HSE06 on r2SCAN geometries predicts that an O atom (bonded to 3 In and 1 Ga; 3.24 Å from the defect) at an O vacancy (charge 0; the missing O was bonded to 2 In and 2 Ga; nearest metals Ga at 1.7 Å, In at 2.3 Å, Ga at 2.4 Å, In at 2.5 Å and Ga at 3.5 Å) in amorphous In-Ga-O with In:Ga = 3:1 (remark: such values missed their lab check; a learned potential made the glass; the structure isn't a minimum in HSE06; it may ionize in a larger cell) has an electric quadrupole coupling constant C_Q of the O-17 nucleus of -3.39 MHz.

r2SCAN gives an O atom (bonded to 2 In and 1 Ga; 2.63 Å from the defect) at an O vacancy holding two H (charge +2; as one H on metal and a hydroxyl; the missing O was bonded to 3 In; nearest metals In at 2.1 Å, In at 2.1 Å, In at 2.2 Å, In at 3.0 Å and In at 3.5 Å) in amorphous 4:1:1 indium-gallium-zinc oxide (remark: such values missed their lab check; a learned potential made the glass; the structure isn't a minimum in HSE06) an electric quadrupole coupling constant C_Q of the O-17 nucleus of 6.11 MHz and an electric-field-gradient (EFG) asymmetry η of 0.49.

HSE06 on r2SCAN geometries gives an O atom (neighbours Ga at 1.91 Å (which has 5 O), Ga at 2.02 Å (4 O), In at 2.12 Å (6 O), In at 2.43 Å (7 O); 2.51 Å from the defect) at an O vacancy with one H 2.1 Å away (charge -1; as H on metal; the missing O was bonded to 2 Ga and 1 Zn; the metals nearest to the vacant site are Ga at 1.6 Å, Zn at 1.9 Å, Ga at 1.9 Å, Ga at 2.7 Å and Zn at 3.4 Å) in amorphous 2:1:1 indium-gallium-zinc oxide (remark: such values missed their lab check; a learned potential made the glass; it may ionize in a larger cell; metals trap two of the electrons, and in HSE06 such forms are almost never as stable as charge +1) an electric quadrupole coupling constant C_Q of the O-17 nucleus of 3.13 MHz and an electric-field-gradient (EFG) asymmetry η of 0.69.

r2SCAN gives an O atom (bonded to 1 In and 2 Ga; 3.18 Å from the defect) at an O vacancy with one H 3.0 Å away (charge -1; as H on metal; the missing O was bonded to 3 Ga; the metals nearest to the vacant site are Ga at 1.4 Å, Ga at 1.7 Å, Ga at 2.2 Å, Ga at 3.5 Å and Ga at 3.5 Å) in amorphous In-Ga-O with In:Ga = 1:5 (remark: such values missed their lab check; a learned potential made the glass; metals trap two of the electrons, and in HSE06 such forms are almost never as stable as charge +1; includes a lasting rearrangement of the glass; the sign means little, as η is near 1) an electric quadrupole coupling constant C_Q of the O-17 nucleus of 3.11 MHz and an electric-field-gradient (EFG) asymmetry η of 0.93.

HSE06 on r2SCAN geometries gives an O atom (bonded to 1 In and 2 Ga; 3.66 Å from the defect) at interstitial H (charge +1; as a hydroxyl; nearest metals Zn at 2.4 Å, Zn at 2.4 Å, In at 2.6 Å, Ga at 2.7 Å and In at 2.9 Å) in amorphous 5:1:6 indium-gallium-zinc oxide (remark: such values missed their lab check; a learned potential made the glass) an electric quadrupole coupling constant C_Q of the O-17 nucleus of 5.75 MHz.

r2SCAN with semicore states gives an O atom (bonded to 2 In and 2 Zn at 1.98 to 2.35 Å) in amorphous 3:2:1 indium-gallium-zinc oxide (no defects, quench #3) (remark: such values missed their lab check; a learned potential made the glass) an electric quadrupole coupling constant C_Q of the O-17 nucleus of -2.58 MHz.

LAK on r2SCAN geometries predicts that an O atom (bonded to 3 In; 2.09 Å from the defect) at interstitial H (charge -1; as a hydroxyl; nearest metals In at 2.4 Å, In at 2.7 Å, In at 2.7 Å, In at 3.3 Å and In at 3.4 Å) in amorphous In-Zn-O with In:Zn = 2:1 (remark: such values missed their lab check; a learned potential made the glass; it may ionize in a larger cell; metals trap two of the electrons, and in HSE06 such forms are almost never as stable as charge +1) has an electric quadrupole coupling constant C_Q of the O-17 nucleus of 4.30 MHz.

HSE06 on r2SCAN geometries predicts that an O atom (of a hydroxyl; neighbours Ga at 1.93 Å (which has 4 O), Zn at 2.06 Å (4 O), In at 2.31 Å (6 O); H at 0.982 Å; 0.98 Å from the defect) at interstitial H (charge +1; as a hydroxyl; nearest metals Ga at 2.4 Å, Zn at 2.5 Å, Ga at 2.7 Å, Zn at 2.8 Å and In at 2.9 Å) in amorphous 1:1:2 indium-gallium-zinc oxide (remark: such values missed their lab check; a learned potential made the glass) has an electric quadrupole coupling constant C_Q of the O-17 nucleus of -5.82 MHz and an electric-field-gradient (EFG) asymmetry η of 0.09.

LAK on r2SCAN geometries predicts that an O atom (bonded to 1 In and 2 Ga at 1.82 to 2.25 Å) in amorphous 2:3:1 indium-gallium-zinc oxide (no defects, quench #3) (remark: such values missed their lab check; a learned potential made the glass) has an electric quadrupole coupling constant C_Q of the O-17 nucleus of 5.15 MHz.

LAK on r2SCAN geometries predicts that an O atom (bonded to 1 In and 2 Ga; 3.58 Å from the defect) at an O vacancy holding two H (charge 0; as two H on metals; the missing O was bonded to 3 Ga; nearest metals Ga at 1.9 Å, Ga at 2.3 Å, Ga at 2.7 Å, Ga at 3.0 Å and Ga at 3.3 Å) in amorphous In-Ga-O with In:Ga = 1:2 (remark: such values missed their lab check; a learned potential made the glass; includes a lasting rearrangement of the glass) has an electric quadrupole coupling constant C_Q of the O-17 nucleus of 4.84 MHz.

LAK on r2SCAN geometries gives an O atom (bonded to 1 In and 3 Zn; 3.79 Å from the defect) at interstitial H (charge -1; as H on metal; nearest metals In at 1.8 Å, Zn at 1.9 Å, Zn at 2.1 Å, In at 2.9 Å and In at 2.9 Å) in amorphous In-Zn oxide (In:Zn = 1:2) (remark: such values missed their lab check; a learned potential made the glass; usually not the lowest form at this charge) an electric quadrupole coupling constant C_Q of the O-17 nucleus of -2.61 MHz.

r2SCAN gives an O atom (bonded to 2 Ga and 1 Zn; 3.64 Å from the defect) at interstitial H (charge +1; as a hydroxyl; nearest metals Ga at 2.4 Å, Zn at 2.5 Å, Zn at 2.6 Å, Ga at 2.8 Å and Ga at 3.1 Å) in amorphous Ga-Zn-O with Ga:Zn = 2:1 (remark: such values missed their lab check; a learned potential made the glass) an electric quadrupole coupling constant C_Q of the O-17 nucleus of 5.64 MHz and an electric-field-gradient (EFG) asymmetry η of 0.12.